Cu$_4$S$_3$Se$_3$Zr$_2$ (space group No. 8) by MN15 => calculated band gap 2.73 eV
LaLuO$_6$Y$_2$ (space group No. 156) by HSE06 (remark: without LO-TO splitting) => highest zone-center phonon frequency 563 cm⁻¹